Compound  Symmetry  Case  Theory  Remark  Result
hexagonal tantalum nitride  P-6m2  brittle cleavage along a (10-10) sheet of F solutes occupying N lattice sites, WC-type structure, 2.95 F per nm² or 1 per 4 primitive cells of the plane, neutral cell, cut between atomic planes 1.70 Å apart, with N outermost on one side and Ta on the other, with F in the crystal before cleaving  r2SCAN  r2SCAN probably overstates the clean faces' magnetism  q_Bader(F) -0.86 e; d_min(F-Ta) 2.302 Å; sheet-normal dilatation 0.04 Å
monoclinic hafnium oxide  P2_1/c  pair made of fluorine replacing oxygen and titanium replacing hafnium, charge -1, spin 1, on the O site with 3 Hf at a mean 2.08 Å, about C1 symmetry, nucleus: Ti with 6 O at 2.13 to 2.34 Å and 1 F at 2.22 Å, part of the defect and with the most spin  PBEsol on HSE06 geometries  transition-metal guests' couplings missed their lab check; the orbital term is left out, and may be large  A_dip(⁴⁷Ti) (A∥ = A_iso + 2A_dip) -3.09 MHz
silicon vacancy near the interface of pseudomorphic silicon on Si0.75Ge0.25(001)  -  depth in Si0.75Ge0.25 = 7.6 Å relative to interface 1, first-shell neighbours 1×Ge, 3×Si  HISS  one site in one model; a broken-symmetry spin state; the same calculation in HSE06 missed its lab check  effective electron correlation energy, U_eff, of the defect in charge state +1 0.14 eV; effective electron correlation energy, U_eff, of the defect in charge state 0 0.62 eV; effective electron correlation energy, U_eff, of the defect in charge state -1 0.61 eV
antiparallel bilayer of H-WTe2 on GaS midway between AbbA BaB and AbbA CbC stacking  -  anion positions in capital letters, lowest plane first, strained to remove the lattice mismatch  rev-vdW-DF2  not checked against measurements; sensitive to the choice of valence shells  relative energy ΔE referenced to AbbA BaB stacking 21.03 meV per unit cell; van der Waals gap (distance between facing atomic planes) 3.440 Å
the aqueous cleavage of the Al-O bond of Al(OH)2(H2O)-OAl(OH)2(H2O) (a cluster model of Al2O3) by HCl  -  3 further explicit waters, etchant at 1 mol/L, its parts already together, a path on which the metal first binds the new group  ωB97M-V/C-PCM//B3LYP-D4  this method missed its lab check; the vibrations don't confirm a saddle; the metal has fewer neighbors than in many solids, so may react far more easily than its film; the metal may hold too few waters; ωB97M-V's barriers on metals are below measured ones; forms with a further bridge, which can be much lower, were left out  free energy of activation ΔG_act (25 °C, max. rise from reactants or any prior minimum) 54.7 kJ/mol; log10(k_Eyring/s⁻¹) per bond at 25 °C with 1 mol/L pre-associated etchant 3.2
polar Pca2_1 ZrO2(001) slab between the Hf faces of two HfN(111) electrodes shorted together  -  abrupt monodomain MFM stack, ferroelectric of 8 cation layers, rs-HfN strained to its lattice, P with respect to cubic fluorite  PBEsol on r2SCAN+rVV10 geometries  the same calculation in HSE06 missed its lab check; a band edge is near the Fermi level in r2SCAN+rVV10, so carriers may spill into the film; electrons in the film probably pin an interface's barrier  Schottky barrier for electrons Φ_Bn (P toward the contact) 0.16 eV
amorphous In-Zn mixed oxide with a molar In-to-Zn ratio of 1:2  -  In atom (neighbours O at 2.08, 2.12, 2.14 and 2.18 Å; H at 1.87 Å; nearest metal In at 3.10 Å; 1.87 Å from the defect) at an O vacancy holding two H (charge +2; as one H on metal and a hydroxyl; the missing O was bonded to 2 In and 2 Zn; nearest metals In at 2.1 Å, Zn at 2.1 Å, Zn at 2.4 Å, In at 2.8 Å and Zn at 3.0 Å)  r2SCAN  such values missed their lab check, which had only other elements; a learned potential made the glass  ¹¹⁵In NMR quadrupolar coupling parameter C_Q 263 MHz; electric-field-gradient (EFG) asymmetry η 0.23
interstitial H near the interface of SiO2 on relaxed Si0.25Ge0.75(001)  -  8.7 Å into the Si0.25Ge0.75 from interface 1, bonded to 1 Ge + 1 Si at charge +1, bonded to 1 Si at charge -1  HSE06  one site in one model; its depth differs with its charge; this method missed its lab check; includes rebonding  total mass-weighted displacement, +1/-1 6.3 amu^½ Å